We ran PBEsol on HSE06 geometries on interstitial carbon adjacent to a substitutional platinum dopant in diamond cubic Si (charge -1, spin 1/2, about Cs symmetry, nucleus: Si with 4 Si at 2.30 to 2.36 Å, 3.36 Å from the atom with the most spin, mean of 2 alike) (remark: another electronic state than HSE06's) and found that its ∫(ρ↑ − ρ↓) dV over the atom's Voronoi cell is 0.025 electrons.